Calculated properties

ZnZrCl6(0001) [No. 163] by the study of adsorption in HSE06 (starting from r²SCAN+rVV10's structures) → energy of adsorption of CO from the Heyd–Scuseria–Ernzerhof (HSE06) functional 0.01 eV
Mo5GeB2 [I4/mcm], (112) surface by the study of adsorption in HSE06 (starting from r²SCAN's structures) → energy of adsorption of CO from the Heyd–Scuseria–Ernzerhof (HSE06) functional -2.62 eV
TaRuSb(110) [No. 216] by the study of adsorption in HSE06 (starting from r²SCAN+rVV10's structures) → energy of adsorption of CO from the Heyd–Scuseria–Ernzerhof (HSE06) functional -2.34 eV
SnSbTe3 [P21/m], (001) surface by the study of adsorption in HSE06 (starting from r²SCAN+rVV10's structures) → energy of adsorption of CO from the Heyd–Scuseria–Ernzerhof (HSE06) functional 0.01 eV
La2PbTe(10-14) [No. 166], slab: large by the study of adsorption in HSE06 (starting from r²SCAN+rVV10's structures) → energy of adsorption of CO from the Heyd–Scuseria–Ernzerhof (HSE06) functional -0.62 eV
cubic CsCdBr3(211) by the study of adsorption in HSE06 (starting from r²SCAN+rVV10's structures) → energy of adsorption of CO from the Heyd–Scuseria–Ernzerhof (HSE06) functional -0.08 eV
Sc2Rh3In(11-20) [No. 164] by the study of adsorption in HSE06 (starting from r²SCAN's structures) → energy of adsorption of CO from the Heyd–Scuseria–Ernzerhof (HSE06) functional -2.062 eV
Rb4Au6Se3S2(10-10) [No. 157] by the study of adsorption in HSE06 (starting from r²SCAN+rVV10's structures) → energy of adsorption of CO from the Heyd–Scuseria–Ernzerhof (HSE06) functional -0.18 eV
AgBiS2 [R-3m], (10-14) surface by the study of adsorption in HSE06 (starting from r²SCAN+D4's structures) → energy of adsorption of CO from the Heyd–Scuseria–Ernzerhof (HSE06) functional -0.20 eV
hexagonal TiB2(10-11) by the study of adsorption in HSE06 (starting from r²SCAN's structures) → energy of adsorption of CO from the Heyd–Scuseria–Ernzerhof (HSE06) functional -1.389 eV
ScZr4N5(001) [No. 87] by the study of adsorption in HSE06 (starting from r²SCAN's structures) → energy of adsorption of CO from the Heyd–Scuseria–Ernzerhof (HSE06) functional -0.746 eV
Ag2CdSnTe4(100) [No. 82], slab: large by the study of adsorption in HSE06 (starting from r²SCAN's structures) → energy of adsorption of CO from the Heyd–Scuseria–Ernzerhof (HSE06) functional -0.24 eV
MgAu2Ga(10-12) [No. 194] by the study of adsorption in HSE06 (starting from r²SCAN's structures) → energy of adsorption of CO from the Heyd–Scuseria–Ernzerhof (HSE06) functional -0.40 eV
rock-salt ZrB(110) by the study of adsorption in HSE06 (starting from r²SCAN's structures) → energy of adsorption of CO from the Heyd–Scuseria–Ernzerhof (HSE06) functional -2.563 eV
CsC2AsH6Se2 [C2/c], (110) surface by the study of adsorption in HSE06 (starting from r²SCAN's structures) → energy of adsorption of CO from the Heyd–Scuseria–Ernzerhof (HSE06) functional -0.05 eV
YInTe3(20-1) [No. 12], slab: large by the study of adsorption in HSE06 (starting from r²SCAN+rVV10's structures) → energy of adsorption of CO from the Heyd–Scuseria–Ernzerhof (HSE06) functional -0.04 eV
Sb4Te2S(10-14) [No. 166] by the study of adsorption in HSE06 (starting from r²SCAN+rVV10's structures) → energy of adsorption of CO from the Heyd–Scuseria–Ernzerhof (HSE06) functional 0.01 eV
Hf5TiN6(131) [No. 12] by the study of adsorption in HSE06 (starting from r²SCAN's structures) → energy of adsorption of CO from the Heyd–Scuseria–Ernzerhof (HSE06) functional -1.002 eV
GeSi2Se6(110) [No. 72], slab: large by the study of adsorption in HSE06 (starting from r²SCAN+rVV10's structures) → energy of adsorption of CO from the Heyd–Scuseria–Ernzerhof (HSE06) functional 0.02 eV
Ag2HgGeSeS3(010) [No. 8] by the study of adsorption in HSE06 (starting from r²SCAN's structures) → energy of adsorption of CO from the Heyd–Scuseria–Ernzerhof (HSE06) functional -0.25 eV
InPS4 [I-4], (100) surface by the study of adsorption in HSE06 (starting from r²SCAN+rVV10's structures) → energy of adsorption of CO from the Heyd–Scuseria–Ernzerhof (HSE06) functional -0.20 eV
chalcopyrite MgSiP2 [I-42d], (110) surface, slab: large by the study of adsorption in HSE06 (starting from r²SCAN's structures) → energy of adsorption of CO from the Heyd–Scuseria–Ernzerhof (HSE06) functional -0.46 eV
CsAgS3(010) [No. 15] by the study of adsorption in HSE06 (starting from r²SCAN+rVV10's structures) → energy of adsorption of CO from the Heyd–Scuseria–Ernzerhof (HSE06) functional -0.09 eV
BeCdSn2P4(100) [No. 82] by the study of adsorption in HSE06 (starting from r²SCAN's structures) → energy of adsorption of CO from the Heyd–Scuseria–Ernzerhof (HSE06) functional -0.34 eV